| crystal | space group | case | theory | remark | result |
|---|---|---|---|---|---|
| Mn2YGeSi(100) surface | I4mm | 5.8-Å-thick slab | DFT-HSE06 | doubtful: it includes the strain energy of another functional's geometry | surface formation energy 1.60 J/m^2 |
| orthorhombic Ti<sub>5</sub>Pd | #65 | tungsten atom occupying a titanium lattice site (site 3 of 3), dopant: W, 2.22% | DFT-PBEsol | - | DOS within ~0.4 eV of E<sub>F</sub> 1.405 states/eV per atom |